At the r²SCAN+D3(BJ) level, Sr3Zn3Si2Ge in R32 shows a DOS within ~0.4 eV of E_F of 0.304 states/eV per atom.
According to r2SCAN, the Ga_Zr^{0} defect (site 1 of 2) in Zr4GaSnN2 in P-6m2, hexagonal (supercell size: 32 atoms) has a DOS within ~0.4 eV of E_F of 0.397 states/eV per atom.
At the r2SCAN level, O substituting for N (site 4 of 5) in Ti6Cr2C3N5 in P1 (1 in 10) shows a DOS within ~0.4 eV of E_F of 0.283 states/eV per atom, a spin polarisation in the vicinity of the Fermi level of -21.08 %, a total spin moment m_s of the cell of 7.847 Bohr magnetons and a maximum site-projected spin moment of 2.265 Bohr magnetons.
At the MS-PBEl level, the V_Pd^{0} defect in Pd2ZnIn in Fm-3m, cubic (supercell size: 32 atoms) shows a DOS within ~0.4 eV of E_F of 0.326 states/eV per atom.
According to PBEsol, SrRhCoO6 in P312, trigonal has a DOS within ~0.4 eV of E_F of 0.769 states/eV per atom, a spin polarisation in the vicinity of the Fermi level of -3.29 % and a maximum site-projected spin moment of 0.436 Bohr magnetons.
According to BEEF-vdW, the Ge_Al defect (site 2 of 3) in Ru7CuAl6 in P4/mmm, tetragonal (doped with 8.33% germanium) has a DOS within ~0.4 eV of E_F of 0.859 states/eV per atom.
According to r²SCAN-L, Ni3Cu2Al3 in P-1 has a DOS within ~0.4 eV of E_F of 0.443 states/eV per atom.
At the SOGGA11 level, the In_Sn defect in Au5Ag5Sn2 in C2/m, monoclinic (1-in-6 replacement) shows a DOS within ~0.4 eV of E_F of 0.292 states/eV per atom.
According to HSE12, Ge substituting for P in In2PSb in P3m1 (1 in 9) has a DOS within ~0.4 eV of E_F of 0.119 states/eV per atom.
At the LDA level, the Au_Mg defect (site 2 of 5) in Mg15Mn in P-6m2, hexagonal (1-in-30 replacement) shows a DOS within ~0.4 eV of E_F of 0.493 states/eV per atom, a spin polarisation in the vicinity of the Fermi level of -20.85 % and a maximum site-projected spin moment of 3.473 Bohr magnetons.
At the HSE06 level, TaFe4Rh in F-43m shows a DOS within ~0.4 eV of E_F of 0.579 states/eV per atom, a spin polarisation in the vicinity of the Fermi level of -39.60 % and a maximum site-projected spin moment of 2.882 Bohr magnetons.
At the r2SCAN level, the O_F defect (2-fold site) in AgBF5 in P4/n, tetragonal (doped with 5% oxygen) shows a DOS within ~0.4 eV of E_F of 0.266 states/eV per atom.
At the rVV10 level, Hf2Zr3Se7Te3 in Cm, monoclinic shows a DOS within ~0.4 eV of E_F of 0.244 states/eV per atom.
According to TM, ScHfPd4Ga2 in P-6m2, hexagonal has a DOS within ~0.4 eV of E_F of 0.543 states/eV per atom.
At the HSE06 level, the As_Si defect (next to 1 Mo, 5 Si and 4 W) in HfW2MoSi8 in Fmmm, orthorhombic (1-in-16 replacement) shows a DOS within ~0.4 eV of E_F of 0.220 states/eV per atom.
At the r²SCAN+SOC level, the Cd_Bi defect in Pt5InBi in P4/mmm, tetragonal (1-in-4 replacement) shows a DOS within ~0.4 eV of E_F of 0.471 states/eV per atom.
According to r2SCAN, the V_Ti^{0} defect (8-fold site) in Ti3TaRu2 in P4/mmm, tetragonal (supercell size: 24 atoms) has a DOS within ~0.4 eV of E_F of 0.742 states/eV per atom.
At the HSE06 level, a neutral Au vacancy (5-fold site) in Ba2PdAu3Zn4 in P-4m2 (30-atom cell) shows a DOS within ~0.4 eV of E_F of 0.372 states/eV per atom.
According to PBEsol, Sc substituting for Cd in CdO in Fm-3m (1 in 16) has a DOS within ~0.4 eV of E_F of 0.041 states/eV per atom.
According to BEEF-vdW, 1T-VS2 in P-3m1 (remark: doubtful: it relaxed to a cell whose proportions differ from the given one's by over 8%) has a DOS within ~0.4 eV of E_F of 0.579 states/eV per atom, a spin polarisation in the vicinity of the Fermi level of 10.87 % and a maximum site-projected spin moment of 0.664 Bohr magnetons.
At the optPBE-vdW level, the V_Pd^{0} defect (site 4 of 5) in TiPd14Sn in P4/mmm, tetragonal (supercell size: 32 atoms) shows a DOS within ~0.4 eV of E_F of 0.984 states/eV per atom.
According to AM05, L12 Pt3In in Pm-3m has a DOS within ~0.4 eV of E_F of 0.712 states/eV per atom.
At the vdW-DF level, Ge2SbSe3 in P-1, triclinic shows a DOS within ~0.4 eV of E_F of 0.231 states/eV per atom.
At the vdW-DF3-opt2 level, the Re_Si^{0} defect (6-fold site) in TaReSi in P31m, trigonal (supercell size: 27 atoms) shows a DOS within ~0.4 eV of E_F of 0.545 states/eV per atom.
At the PBEsol level, the Ru_Zr^{0} defect in Zr2RuPd in P4/mmm, tetragonal (supercell size: 32 atoms) shows a DOS within ~0.4 eV of E_F of 0.747 states/eV per atom.
According to PBEsol, the V_Co^{0} defect (site 5 of 5) in TiTaRuCo5 in Pmm2, orthorhombic (supercell size: 32 atoms) has a DOS within ~0.4 eV of E_F of 1.257 states/eV per atom, a spin polarisation in the vicinity of the Fermi level of -6.72 %, a total spin moment m_s of the cell of 2.808 Bohr magnetons and a maximum site-projected spin moment of 0.512 Bohr magnetons.
At the LDA level, MgRuAs in P-62m, hexagonal shows a DOS within ~0.4 eV of E_F of 0.478 states/eV per atom.
According to HSE06, Co substituting for Fe in MnFeSi2 in P4/mmm (1 in 8) has a DOS within ~0.4 eV of E_F of 0.432 states/eV per atom.
At the r2SCAN level, a neutral Mg interstitial in Sr2MgAu3Ga4 in P-4m2 (30-atom cell) shows a DOS within ~0.4 eV of E_F of 0.431 states/eV per atom.
At the HSE06 level, Ba2Pt5Si in I4mm, tetragonal shows a DOS within ~0.4 eV of E_F of 0.280 states/eV per atom.
At the LDA level, the Lu_Sn defect in fluorite-type PtSn2 (1-in-16 replacement) shows a DOS within ~0.4 eV of E_F of 0.372 states/eV per atom.
According to PBEsol, the V_Zr^{0} defect in a sheet of zirconium monochloride (supercell size: 36 atoms) has a DOS within ~0.4 eV of E_F of 0.469 states/eV per atom.